DFT results

Calculations on triclinic CsSnSe2S in P-1 with r2SCAN+rVV10 yield a root mean square displacement (RMSD) of Se along the crystallographic a axis at 298 K of 0.135 Å, a root mean square displacement (RMSD) of Se along the crystallographic b axis at 298 K of 0.153 Å, a root mean square atomic displacement (Se, ∥ c, 298 K) of 0.173 Å, a root mean square displacement (RMSD) of S along the crystallographic a axis at 298 K of 0.117 Å, a root mean square displacement (RMSD) of S along the crystallographic b axis at 298 K of 0.137 Å and a root mean square atomic displacement (S, ∥ c, 298 K) of 0.190 Å.
With r2SCAN+rVV10, we obtain for Ta2Te in P4/nmm a root mean square atomic displacement (Ta, ∥ c, 298 K) of 0.089 Å, a root-mean-square displacement of tantalum perpendicular to the c axis at 298 K of 0.068 Å, a root mean square atomic displacement (Te, ∥ c, 298 K) of 0.099 Å and a root-mean-square displacement of tellurium perpendicular to the c axis at 298 K of 0.082 Å.